DFT results

We ran r²SCAN+U on Na₂LiMnF₆ [P2₁/c] and found that its EFG Vzz (Na) is -0.60 ×10²¹ V/m², its η of the EFG at Na is 0.24, its abs(CQ) for Na is 1.50 MHz, its highest zero-field quadrupole resonance frequency of the Na nuclei is 0.758 MHz, its EFG Vzz (Li) is -0.188 ×10²¹ V/m² and its η of the EFG at Li is 0.34.

We ran r²SCAN+rVV10 on CaIn2As2 [P63/mmc] and found that its formation enthalpy is -0.77 eV per atom.